Computed values

With PET-OMat-S (machine-learned potential), we obtain for hexagonal MgMn6Ga3As3 (P-6m2) a shear modulus (Hill average) of 72.66 GPa, a Young's modulus (Hill average) of 181.4 GPa, an elastic constant C11 of 245.6 GPa, an elastic constant C12 of 82.13 GPa, an elastic constant C13 of 49.74 GPa and an elastic constant C33 of 231.5 GPa.
With PET-OMat-S (machine-learned potential), we obtain for VAl3O6 (R3) a shear modulus (Hill average) of 113.6 GPa, a Young's modulus (Hill average) of 290.4 GPa, an elastic constant C11 of 396.3 GPa, an elastic constant C12 of 165.3 GPa, an elastic constant C13 of 119.0 GPa and an elastic constant C33 of 367.1 GPa.
With PBEsol, we obtain for Sn2SeTe (R-3m) a shear modulus (Hill average) of 31.07 GPa, a Young's modulus (Hill average) of 77.51 GPa, an elastic constant C11 of 91.66 GPa, an elastic constant C12 of 24.13 GPa, an elastic constant C13 of 39.05 GPa and an elastic constant C33 of 72.58 GPa.
Calculations on tetragonal ordered Hf0.5Ti0.5C (P4/mmm) with MACE-MPA-0 (machine-learned potential) yield a shear modulus (Hill average) of 191.0 GPa, a Young's modulus (Hill average) of 454.7 GPa, an elastic constant C11 of 498.3 GPa, an elastic constant C12 of 147.0 GPa, an elastic constant C13 of 94.39 GPa and an elastic constant C33 of 535.8 GPa.
Calculations on hexagonal ordered Hf0.875Zr0.125N (P-6m2) with MACE-MPA-0 (machine-learned potential) yield a shear modulus (Hill average) of 148.5 GPa, a Young's modulus (Hill average) of 375.4 GPa, an elastic constant C11 of 475.1 GPa, an elastic constant C12 of 159.7 GPa, an elastic constant C13 of 147.3 GPa and an elastic constant C33 of 528.8 GPa.
With PET-MAD-S 1.6 (machine-learned potential), we obtain for monoclinic Ga2AlAs2Sb (Cm) a shear modulus (Hill average) of 36.98 GPa and a Young's modulus (Hill average) of 92.20 GPa.
With PBEsol, we obtain for MgHgSe2 (P3m1) a shear modulus (Hill average) of 13.65 GPa, a Young's modulus (Hill average) of 37.50 GPa, an elastic constant C11 of 70.44 GPa, an elastic constant C12 of 44.15 GPa and an elastic constant C13 of 35.20 GPa.
With MACE-MPA-0 (machine-learned potential), we obtain for hexagonal TaZr3C4 (P-6m2) a shear modulus (Hill average) of 68.55 GPa, a Young's modulus (Hill average) of 183.9 GPa, an elastic constant C11 of 267.3 GPa, an elastic constant C12 of 213.5 GPa, an elastic constant C13 of 102.9 GPa and an elastic constant C33 of 364.7 GPa.
With MACE-MPA-0 (machine-learned potential), we obtain for tetragonal BaSnO2Te (P4/mmm) a shear modulus (Hill average) of 22.81 GPa, a Young's modulus (Hill average) of 60.77 GPa, an elastic constant C11 of 123.6 GPa, an elastic constant C12 of 82.15 GPa, an elastic constant C13 of 24.46 GPa and an elastic constant C33 of 76.04 GPa.
Calculations on trigonal CoNi3Si2 (P-3m1) with PET-OMat-S (machine-learned potential) yield a shear modulus (Hill average) of 63.50 GPa, a Young's modulus (Hill average) of 173.2 GPa, an elastic constant C11 of 344.4 GPa, an elastic constant C12 of 223.3 GPa, an elastic constant C13 of 111.1 GPa and an elastic constant C33 of 340.8 GPa.
With PET-OMat-S (machine-learned potential), we obtain for rhombohedral Li2SnWO6 (R3) a shear modulus (Hill average) of 88.13 GPa, a Young's modulus (Hill average) of 215.5 GPa, an elastic constant C11 of 233.8 GPa, an elastic constant C12 of 52.30 GPa, an elastic constant C13 of 88.36 GPa and an elastic constant C33 of 244.6 GPa.
Calculations on In4NP3 (R3m) with GFN1-xTB (tight binding) yield a shear modulus (Hill average) of 23.75 GPa, a Young's modulus (Hill average) of 63.55 GPa, an elastic constant C11 of 102.3 GPa, an elastic constant C12 of 49.11 GPa, an elastic constant C13 of 43.91 GPa and an elastic constant C33 of 109.7 GPa.
With PBEsol, we obtain for rhombohedral ordered CdS0.5Se0.5 (R3m) a shear modulus (Hill average) of 16.41 GPa, a Young's modulus (Hill average) of 44.91 GPa, an elastic constant C11 of 84.02 GPa, an elastic constant C12 of 45.41 GPa and an elastic constant C13 of 40.67 GPa.
Calculations on Ge3Si (P-6m2) with PBE yield a shear modulus (Hill average) of 50.59 GPa, a Young's modulus (Hill average) of 121.1 GPa, an elastic constant C11 of 140.1 GPa, an elastic constant C12 of 35.24 GPa and an elastic constant C13 of 23.22 GPa.
With MACE-MPA-0+D3(BJ) (machine-learned potential), we obtain for HfZr3O8 (Cm) a shear modulus (Hill average) of 45.80 GPa, a Young's modulus (Hill average) of 125.2 GPa, a Poisson's ratio (Hill average) of 0.367, a longitudinal speed of sound in a polycrystal of 6.391 km/s, a transverse speed of sound in a polycrystal of 2.930 km/s and an elastic Debye temperature of 398.2 K.
With MACE-MPA-0 (machine-learned potential), we obtain for tetragonal Pb2CGe (P-4m2) a shear modulus (Hill average) of 17.25 GPa, a Young's modulus (Hill average) of 46.82 GPa, an elastic constant C11 of 85.34 GPa, an elastic constant C12 of 34.15 GPa, an elastic constant C13 of 47.55 GPa and an elastic constant C33 of 63.06 GPa.
Calculations on monoclinic ordered GaP0.2As0.8 (Cm) with GFN1-xTB (tight binding) yield a shear modulus (Hill average) of 30.24 GPa, a Young's modulus (Hill average) of 77.38 GPa, a Poisson's ratio (Hill average) of 0.280, a Vickers hardness (empirical estimate) of 4.566 GPa, a longitudinal speed of sound in a polycrystal of 4.555 km/s and a transverse speed of sound in a polycrystal of 2.520 km/s.
With PET-OMat-S+D3(BJ) (machine-learned potential), we obtain for monoclinic Al2PCl2Br (P2/m) a shear modulus (Hill average) of 8.48 GPa, a Young's modulus (Hill average) of 21.25 GPa, a Poisson's ratio (Hill average) of 0.254, a longitudinal speed of sound in a polycrystal of 3.211 km/s, a transverse speed of sound in a polycrystal of 1.844 km/s and an elastic Debye temperature of 205.4 K.
With Stillinger-Weber (force field), we obtain for monoclinic HgCd7S6Se2 (Cm) a shear modulus (Hill average) of 36.38 GPa and a Young's modulus (Hill average) of 90.71 GPa.
With MEAM (force field), we obtain for tetragonal Fe2CoNi2 (I4mm) a shear modulus (Hill average) of 70.34 GPa, a Young's modulus (Hill average) of 187.6 GPa, an elastic constant C11 of 314.9 GPa, an elastic constant C12 of 93.33 GPa, an elastic constant C13 of 154.5 GPa and an elastic constant C33 of 253.7 GPa.
Calculations on trigonal CdHgSSe (P3m1) with LDA yield a shear modulus (Hill average) of 13.30 GPa, a Young's modulus (Hill average) of 37.53 GPa, an elastic constant C11 of 88.61 GPa, an elastic constant C12 of 65.32 GPa, an elastic constant C13 of 56.04 GPa and an elastic constant C33 of 98.95 GPa.
With PET-MAD-S 1.6 (machine-learned potential), we obtain for monoclinic ordered In0.25Ga0.75Sb (Pm) a shear modulus (Hill average) of 27.48 GPa, a Young's modulus (Hill average) of 68.78 GPa, a Poisson's ratio (Hill average) of 0.252, a Vickers hardness (empirical estimate) of 4.150 GPa, a longitudinal speed of sound in a polycrystal of 3.868 km/s and a transverse speed of sound in a polycrystal of 2.228 km/s.
Calculations on AuCdSn2 (P-6m2) with SevenNet-l3i5 (machine-learned potential) yield a shear modulus (Hill average) of 6.95 GPa, a Young's modulus (Hill average) of 19.95 GPa, an elastic constant C11 of 61.79 GPa, an elastic constant C12 of 53.48 GPa, an elastic constant C13 of 41.79 GPa and an elastic constant C33 of 64.97 GPa.
Measurements on V (Im-3m) find a shear modulus of 46.7 GPa (A2), a Young's modulus of 127.6 GPa (isotropic), a C11 of 229 GPa (bcc), a C12 of 119 GPa (cubic, single crystal, 293 K), a C44 of 43.2 GPa (bcc, 298 K) and a Poisson's ratio of 0.365 (isotropic mean value). With MEAM (force field), we obtain for V (Im-3m) a shear modulus (Hill average) of 52.25 GPa, a Young's modulus (Hill average) of 141.3 GPa, an elastic constant C11 of 233.0 GPa, an elastic constant C12 of 121.8 GPa, an elastic constant C44 of 50.11 GPa and a Poisson's ratio (Hill average) of 0.352.